1. GeSi₃TaW [No. 99], Va(Si)[0] center (next to 1 Ge, 4 Si, 1 Ta and 4 W), 24-atom cell, from the pure elements: optB88-vdW (remark: doubtful: it includes the strain energy of another functional's geometry) formation energy E_f 2.5 eV
2. Au₅Ca₄In [No. 123], Va(In)[0] center, 40-atom cell, from the pure elements: MACE-MPA-0 (machine-learned potential) formation energy E_f 0.8 eV
3. MgO₂Sn [No. 39], Va(Mg)[0] center, 32-atom cell, from the pure elements: DFT-LDA (remark: doubtful: it includes the strain energy of another functional's geometry) formation energy E_f 4.8 eV
4. Al₃Cu₂PtZr₃ [No. 157], Va(Zr)[0] center, 27-atom cell, from the pure elements: DFT (PBEsol) formation energy E_f 3.8 eV
5. CuIn₂Pd₅ [No. 55], Nᵢ[0] center, 32-atom cell, from the pure elements: DFT (PBEsol) formation energy E_f 1.9 eV
6. La₃SSb₂ [No. 164], Sbᵢ[0] center, 24-atom cell, from the pure elements: hybrid DFT (HSE06) (remark: doubtful: it includes the strain energy of another functional's geometry) formation energy E_f 1.8 eV
7. CuPd₄Si₃Sr₂ [No. 115], Va(Sr)[0] center, 30-atom cell, from the pure elements: PET-MAD-S 1.6 (machine-learned potential) formation energy E_f 3.6 eV
8. ordered Hf₀.₇₅Zr₀.₂₅S₁.₂₅Se₀.₇₅ [No. 156], Va(S)[0] center (site 5 of 5), 36-atom cell, from the pure elements: r2SCAN+D3(BJ)-ATM (remark: doubtful: it includes the strain energy of another functional's geometry) formation energy E_f 4.5 eV
9. Ag₅F₆ [No. 12], Va(Ag)[0] center (site 2 of 3), 33-atom cell, Ag-rich: DFT (PBEsol) formation energy E_f 0.2 eV
10. HgZn2S3 [R3], neutral Zn vacancy (site 2 of 2), 24-atom cell, from the pure elements: PET-MAD-S 1.6 (machine-learned potential) formation energy E_f 4.2 eV
11. AgAl₂Ti [No. 119], Nᵢ[0] center, 36-atom cell, from the pure elements: r2SCAN+D3(BJ)-ATM formation energy E_f -1.8 eV
12. Al₅Co [No. 140], Va(Al)[0] center (9-fold site), 24-atom cell, Al-rich: AM05 (remark: doubtful: it includes the strain energy of another functional's geometry) formation energy E_f 1.5 eV
13. Ti2Si3C5 [Imm2], neutral Si-on-Ti antisite, 50-atom cell, from the pure elements: DFT-LDA (remark: doubtful: it includes the strain energy of another functional's geometry) formation energy E_f 0.0 eV
14. defect stannite Ga₂Se₄Zn [No. 121], Gaᵢ[0] center, 35-atom cell, from the pure elements: DFT-LDA (remark: doubtful: it includes the strain energy of another functional's geometry) formation energy E_f 1.8 eV
15. O₆ScY₃ [No. 36], Fᵢ[0] center, 40-atom cell, from the pure elements: SevenNet-l3i5 (machine-learned potential) formation energy E_f -1.7 eV
16. LaSeSn [No. 139], Sn(Se)[0] center, 30-atom cell, from the pure elements: PET-OMAD-S (machine-learned potential) formation energy E_f 1.5 eV
17. B₂InO₆Sr [No. 148], Oᵢ[0] center, 40-atom cell, from the pure elements: DFT (r2SCAN) formation energy E_f 1.3 eV
18. CsI₃Pb [No. 63], Va(Pb)[0] center, 30-atom cell, from the pure elements: hybrid DFT (HSE06) (remark: doubtful: it includes the strain energy of another functional's geometry) formation energy E_f 4.1 eV
19. Hf₃N₆Ti₂Zr [No. 123], Zr(Ti)[0] center, 48-atom cell, from the pure elements: DFT-LDA (remark: doubtful: it includes the strain energy of another functional's geometry) formation energy E_f -0.4 eV
20. RuTa₄W₃ [No. 47], Va(Ta)[0] center (next to 8 W), 32-atom cell, from the pure elements: hybrid DFT (HSE06) (remark: doubtful: it includes the strain energy of another functional's geometry) formation energy E_f 6.1 eV
21. NbW2Mo3 [Cmmm], neutral W-on-Mo antisite (next to 4 Mo and 4 W), 36-atom cell, from the pure elements: MACE-MPA-0 (machine-learned potential) formation energy E_f -0.1 eV
22. Pt₈Te [No. 139], Va(Pt)[0] center (next to 10 Pt and 2 Te), 27-atom cell, Pt-rich: DFT (PBEsol) formation energy E_f 0.3 eV
23. PPt₃Sr [No. 6], Sr(Pt)[0] center (12-fold site), 30-atom cell, from the pure elements: DFT (PBEsol) formation energy E_f 0.8 eV
24. IrAg2Zn5 [C2/m], neutral Ag vacancy, 32-atom cell, from the pure elements: DFT (r2SCAN) formation energy E_f 0.6 eV